- cuprite-type argentous oxide (221), a half layer of Ag termination above O, from the bulk band edges: r2SCAN ionization potential 5.18 eV